r2SCAN on r2SCAN+rVV10 geometries run on free-standing Hf₀.₅Zr₀.₅O₂ slab (parent phase: polar orthorhombic Pca21, orientation: (011), cation layers: 8), polar axis [001], Hf planes alternating with Zr planes, adsorbed F⁻ (positive face) and F on O sites (negative face), each at a coverage of 2 per 37 Å² (remark: not checked against measurements; it may have no barrier to the lower form; only metastable) finished: vacuum-level shift on going from the negatively to the positively polarised face = 0.22 eV